{"formula": "Mg₃ZnS₂SeTe", "sg": "Pm", "xc": "PET-OMat-S (machine-learned potential)", "isotropic aggregate VS [km/s]": 2.339, "Debye temperature from elastic wave velocities [K]": 264.8}
{"formula": "Cu2HgGeTe2SSe", "sg": "Cm", "case": "-1.2% uniaxial strain along [001]", "xc": "r2SCAN", "lowest optical phonon frequency at Γ (imaginary shown as negative) [cm⁻¹]": 25.22}
{"formula": "intermetallic Ta₃Ru₄Al", "sg": "Cmmm", "xc": "SevenNet-0 (machine-learned potential)", "heat of formation [eV per atom]": -0.54}
{"formula": "yttrium aluminum oxide (YAl₃O₆)", "sg": "R3", "case": "uniaxial ε_[0001] = +2.25%, ε⊥ = 0", "xc": "PBEsol", "lowest optical phonon frequency at Γ (imaginary shown as negative) [cm⁻¹]": 164.2, "mean electronic dielectric constant ε∞": 3.758, "directionally averaged long-wavelength refractive index": 1.939, "birefringence Δn (ne − no)": -0.030}
{"formula": "InAl2NP2", "sg": "I-4m2", "case": "+1.5% shear strain between [100] and [001]", "xc": "HSE06", "theoretical E_gap [eV]": 1.06}
{"formula": "strontium palladium oxide (SrPdO₃)", "sg": "P6₃22", "xc": "HSE06", "density [g/cm^3]": 5.300, "average distance from each atom to its closest neighbor [Å]": 2.106, "cell length a [Å]": 5.726, "c-axis length [Å]": 5.341, "average nearest-neighbor distance at the 6-coordinate Sr site [Å]": 2.531}
{"formula": "yttrium scandium nitride (YScN₂)", "sg": "Pmmn", "case": "biaxial ε∥ = +1.5%, (001) plane", "xc": "rev-vdW-DF2", "remark": "doubtful: the gap is so narrow that the bands may be crossed or inverted", "theoretical E_gap [eV]": 0.03}
{"formula": "O", "sg": "P4₂/mnm", "xc": "HISS", "net spin moment [μB per atom]": 1.00}